Calculated properties

MgO in Fm-3m, Li on Mg's site next to Na on Mg's site, charge 0, spin 1, about C2v symmetry, nucleus: Mg with 6 O at 2.02 to 2.14 Å, 2.14 Å from the atom with the most spin, mean of 2 alike by DD-PBE0 on HSE06 geometries (remark: HSE06, which gave the structure, may spread the hole too far) → quadrupole coupling eQVzz/h of ²⁵Mg 4.19 MHz, net spin on the atom (in its Voronoi cell) 0.003 electrons